Calculated properties

compound, case, theory, remark, differential reaction energy per molecule from 3.81 to 4.76 molecules/nm² (negative = favorable) [eV], differential reaction energy per molecule from 4.76 to 5.44 molecules/nm² (negative = favorable) [eV]
clean Co(0001) single-crystal surface, "ordered monolayer of the thiol C11H25NS (R-SH → RS* + ½ H2, R = 11-aminoundecyl)", BEEF-vdW on rev-vdW-DF2 geometries, "not checked against measurements; a small difference, which magnifies errors", -1.6, -2.1